PET-OMat-S (machine-learned potential) gives FeCo4Mn (space group P6/mmm, #191) (remark: doubtful: the cell is unstable against strain in DFT) a B0 of 117 GPa.
PET-OMat-S+D3(BJ) (machine-learned potential) predicts that ErSBr (space group Pmmn, #59) (remark: doubtful: the cell is unstable against strain in DFT) has a B0 of 24 GPa.
PET-OMat-S (machine-learned potential) gives VNi7 (space group Fm-3m) a B0 of 202 GPa.
DFT (r2SCAN) predicts that Mg2ScBiO6 (space group R3, #146) has a B0 of 153 GPa.
PET-OMat-S (machine-learned potential) predicts that V2CoNi3 (space group P4/mmm, #123) has a B0 of 195 GPa.
DFT (PBEsol) gives silver gallium diselenide (space group P42/m, #84) (in the AgAlSe2 lattice) a B0 of 12 GPa. In the lab, unstrained AgGaSe2 (chalcopyrite, I-42d) shows a bulk modulus of 59.8 GPa.
SevenNet-0 (machine-learned potential) gives MnPt6In (space group P4/mmm, #123) a B0 of 201 GPa.
DFT (PBEsol) gives TaMn2AlB4 (space group Pmmm, #47) a B0 of 229 GPa.
CHGNet 0.3.0 (machine-learned potential) predicts that Ba2MgMnO6 (space group Fm-3m, #225) has a B0 of 104 GPa.
MACE-MPA-0 (machine-learned potential) predicts that V7Cu (space group I4/mmm, #139) has a B0 of 158 GPa.
DFT (PBEsol) predicts that La6As3PSe2 (space group C2/m, #12) has a B0 of 75 GPa.
MACE-MPA-0+D3(BJ) (machine-learned potential) gives Y2AsPO6 (space group R3m, #160) a B0 of 77 GPa.